Simulation summary

[PBE] Al1 As4 In3 (space group P-43m, #215): frequency of the lowest Γ-point optical mode (negative values denote imaginary frequencies) = 49.74 cm-1
[PBEsol] TaW3 (space group Fm-3m): frequency of the lowest Γ-point optical mode (negative values denote imaginary frequencies) = 177.3 cm-1
[PET-MAD-S 1.6 (machine-learned potential)] Cu1 S1 (space group P42/mmc, #131), at 5 GPa: frequency of the lowest Γ-point optical mode (negative values denote imaginary frequencies) = 129.8 cm-1
[PBEsol] ScGaO3 (space group R3c): frequency of the lowest Γ-point optical mode (negative values denote imaginary frequencies) = 169.3 cm-1
[PBEsol] wurtzite CdSe (space group P63mc, #186): frequency of the lowest Γ-point optical mode (negative values denote imaginary frequencies) = 32.99 cm-1
[MACE-MPA-0 (machine-learned potential)] Li1 O8 S2 Y1 (space group Amm2, #38): frequency of the lowest Γ-point optical mode (negative values denote imaginary frequencies) = -187.1 cm-1
[PET-MAD-S 1.6 (machine-learned potential)] N3 Nb2 Ta1 (space group R32, #155), -2% biaxial strain in the (0001) plane: frequency of the lowest Γ-point optical mode (negative values denote imaginary frequencies) = 233.2 cm-1
[PET-OMat-S (machine-learned potential)] C2 Si1 Ti1 (space group Cm, #8): frequency of the lowest Γ-point optical mode (negative values denote imaginary frequencies) = 56.38 cm-1
[rigid-ion Morse (force field)] tetragonal BaTiO3 (space group P4mm, #99), +2% biaxial strain in the (001) plane (remark: doubtful): frequency of the lowest Γ-point optical mode (negative values denote imaginary frequencies) = 185.5 cm-1
[MACE-MPA-0 (machine-learned potential)] Mo1 O12 W3 (space group P4, #75), -0.75% biaxial strain in the (001) plane: frequency of the lowest Γ-point optical mode (negative values denote imaginary frequencies) = -74.70 cm-1
[r2SCAN] SiGe (space group Amm2): frequency of the lowest Γ-point optical mode (negative values denote imaginary frequencies) = 79.89 cm-1
[GFN1-xTB (tight binding)] SnSi3 (space group P-3m1), -1.5% biaxial strain in the (10-10) plane: frequency of the lowest Γ-point optical mode (negative values denote imaginary frequencies) = 23.56 cm-1